DFT results

According to optB88-vdW//r2SCAN+rVV10, TiI4 adsorbed on a full inhibitor layer of aniline (bound by aniline → C6H6N* + ½ H2; 4.5 per nm²) on bare TiN(100) slab (1.78 nm² cell) (remark: not checked against measurements) has an adsorption energy of the intact molecule, negative when bound of -0.64 eV.

According to RPBE//r2SCAN+rVV10, H2O adsorbed on a full inhibitor layer of octylphosphonic acid (bound by OctPO3H2 → PC8H18O3* + ½ H2; 5.7 per nm²) on bare Ru(0001) surface (1.57 nm² cell) (remark: r2SCAN+rVV10 missed its lab check on layers' densities and losses; includes a rearrangement of the surface) has an adsorption energy of the intact molecule, negative when bound of -1.66 eV.

According to ωB97M-V//r2SCAN+rVV10, (1,3-cyclohexadiene)(methylcyclopentadienyl)iridium adsorbed on a full inhibitor layer of (dimethylamino)trimethylsilane (bound by SiMe3(NMe2) + H* → SiC3H9* + C2H7N; 2.8 per nm²) on a-SiO₂ slab with 4.1 surface OH per nm² (1.45 nm² cell) (remark: not checked against measurements; one patch of a glass that a learned potential made; the slab has a lower form) has an adsorption energy of the intact molecule, negative when bound of -0.76 eV.

According to rev-vdW-DF2//r2SCAN+rVV10, MoCl5 adsorbed on a full inhibitor layer of benzoic acid (bound by PhCOOH → C7H5O2* + ½ H2; 2.0 per nm²) on bare W(110) (1.48 nm² cell) (remark: not checked against measurements; the inhibitors move aside, over an unknown barrier) has an adsorption energy of the intact molecule, negative when bound of -1.42 eV.

At the r2SCAN+rVV10 level, RuO4 adsorbed on a full inhibitor layer of octylphosphonic acid (bound by OctPO3H2 → PC8H18O3* + ½ H2; 5.4 per nm²) on bare Cu(111) surface (1.48 nm² cell) (remark: not checked against measurements) shows an adsorption energy of the intact molecule, negative when bound of -0.50 eV.

According to rev-vdW-DF2//r2SCAN+rVV10, Mo(CO)6 adsorbed on a full inhibitor layer of benzenethiol (bound by PhSH → C6H5S* + ½ H2; 2.0 per nm²), less one molecule per cell, on bare Mo(110) (1.54 nm² cell) (remark: not checked against measurements; the adsorbed molecule has taken so much charge that it has all but reacted) has an adsorption energy of the intact molecule, negative when bound of -4.77 eV.

At the optB88-vdW//r2SCAN+rVV10 level, H2 adsorbed on amorphous Si3N4 with 4.3 NH2 and 4.3 NH per nm², carrying the product of N-H* + Ru(acac)2(CO)2 → N-Ru(acac)(CO)2* + Hacac (2.33 nm² cell) (remark: not checked against measurements; one patch of a glass that a learned potential made; the precursor's own reaction is doubtful; the slab has a lower form) shows an adsorption energy of the intact molecule, negative when bound of -0.34 eV.

According to r2SCAN+rVV10, (cyclopentadienyl)tris(dimethylamido)hafnium adsorbed on a full inhibitor layer of octylphosphonic acid (bound by OctPO3H2 + OH* → PC8H17O3* + H* + H2O; 5.0 per nm²) on a-HfO₂ slab with 6.7 surface OH per nm² (1.19 nm² cell) (remark: not checked against measurements; one patch of a glass that a learned potential made; the reference layer relaxed to a lower form) has an adsorption energy of the intact molecule, negative when bound of -0.63 eV.

According to rev-vdW-DF2//r2SCAN+rVV10, bis(ethylcyclopentadienyl)ruthenium adsorbed on H/Co(0001) (θ = 1 ML, fcc hollows) (0.84 nm² cell) (remark: not checked against measurements; crowded by its periodic images) has an adsorption energy of the intact molecule, negative when bound of -0.90 eV.